According to LDA, monolayer NbOCl₂ in the NbOI₂ structure (at +4% strain along the halogen-bridged axis with the other axis held, in a form with the cell's two metals shifted opposite ways, on the polar form's lattice) (remark: not checked against measurements) has an energy referenced to the polar configuration of 1.1 meV per 8-atom cell. According to PBEsol ΔSCF on r²SCAN+rVV10 geometries, an O atom (bonded to C and Si; O-C 1.47 Å, O-Si 1.66 Å) of intact adsorbed Si(OEt)4 on adsorbate-free Al (111) facet (adsorbed at an areal density of 0.91/nm²) (remark: its lab check passed, but had no case like this; the hole is probably overscreened in this small cell) has a BE(O 1s) relative to the Fermi edge with single-line experimental calibration of 533.57 eV. At the r²SCAN level, the point defect Feᵢ in α-alumina (spin magnetic moments of 2 and 3 μB in charge states +2 and +1, respectively, metastable in charge state +2) (remark: a lower electronic state was found; such barriers missed their lab check, and real ones can be far lower) shows an electron capture barrier from Marcus theory (initial charge state +2) of 1.06 eV and a Marcus hole-capture barrier, q = +1 of 0.64 eV. According to r²SCAN+rVV10, tetragonal (P42/nmc) Hf₀.₅Zr₀.₅O₂:La,Cl with La at a cation-site fraction of 6.25% and Cl at an anion-site fraction of 3.12% (relaxed lattice parameters and positions (zero stress), one Hf₁₅Zr₁₅La₂O₆₂Cl₂ SQS, no configurational averaging) (remark: the tetragonal cell is distorted, and is tetragonal only on average) has a mean Born dynamical charge of La of 4.33 e, a mean Born dynamical charge of Hf of 5.24 e, a mean Born dynamical charge of Zr of 5.29 e, a mean Born dynamical charge of Cl of -1.23 e and a mean Born dynamical charge of O of -2.65 e. At the r²SCAN level, Ag3Sn (space group Pmmn) (D0a structure, axes b < c < a, in shear on (001) along [010], other stresses relaxed) shows a change in volume when sheared to 1.4% strain of 0.0 %, a change in volume when sheared to 3.5% strain of 0.1 %, a change in volume when sheared to 7% strain of 0.3 %, a change in volume when sheared to 8.8% strain of 0.4 %, a change in volume when sheared to 10.5% strain of 0.5 % and a change in volume when sheared to 12.2% strain of 0.7 %. At the r²SCAN level, a Zn atom (bonded to 4 O; 2.90 Å from the defect) at an O vacancy with one H 3.5 Å away (charge -1; as H on metal; the missing O was bonded to 1 In and 3 Zn; the metals nearest to the vacant site are Zn at 1.5 Å, Zn at 2.0 Å, Zn at 2.1 Å, In at 2.1 Å and In at 3.5 Å) in amorphous indium zinc oxide with an atomic In:Zn ratio of 1:3 (remark: such values missed their lab check; a learned potential made the glass; it may ionize in a larger cell; metals trap two of the electrons, and in HSE06 such forms are almost never as stable as charge +1) shows an electric quadrupole interaction constant C_Q(⁶⁷Zn) of 17.1 MHz and an asymmetry ηQ of the quadrupole coupling tensor of 0.67. At the r²SCAN level, a Ga atom (with a share of the trapped electrons; neighbours O at 1.90, 1.92 and 1.93 Å; nearest metal Ga at 2.42 Å; 1.61 Å from the defect) at an O vacancy with one H 3.6 Å away (charge -1; as H on metal; the missing O was bonded to 2 Ga and 1 Zn; the metals nearest to the vacant site are Ga at 1.5 Å, Ga at 1.6 Å, Zn at 2.1 Å, Ga at 3.2 Å and Ga at 3.2 Å) in amorphous Ga-Zn oxide (Ga:Zn = 2:1) (remark: not checked against measurements; a learned potential made the glass; metals trap two of the electrons; includes a lasting rearrangement of the glass; without the cell's charged background, about 0.2 eV higher per unit of positive charge; with the core hole its sign may differ) shows an initial-state ΔBE(Ga 1s) vs. the Ga mean in the defect-free film of -0.16 eV and a Ga 1s binding energy shift in the initial-state approximation, relative to the same atom without the defect of 0.14 eV. At the HSE06 ΔSCF on r²SCAN+rVV10 geometries level, a surface Hf atom (bonded to 5 O and F, and to F of the adsorbate; 3.1 Å below the adsorbate-free surface's top heavy atom) beside intact adsorbed BF3 on amorphous HfO₂ surface at a coverage of 6.7 F atoms per nm² (adsorbed at an areal density of 0.84/nm²) (remark: its lab check passed, but had no case like this; one small patch, and a learned potential made the glass; the surface is metastable, as it has a lower form; less sure for a transition metal in a compound) shows a XPS chemical shift of Hf 4f7/2 from the substrate component of 0.95 eV.